With r²SCAN, we obtain for Sn segregated at the Σ5 (310)[001] symmetric tilt grain boundary in bcc W (one solute atom per 0.79 nm²) (remark: this method missed its lab check) an impurity segregation energy from substitutional solution in bulk tungsten, energetically most favourable site (negative if bound) of -1.03 eV.